Simulation summary

With PBEsol, we obtain for Ru2PdNiSi8 in P2/m a cell volume per atom of 14.6 Å3/atom. Calculations on orthorhombic tungsten titanium oxide WTiO4 in Cmmm with PBE (remark: without LO-TO splitting) yield a highest Γ-point phonon frequency of 661 cm^-1.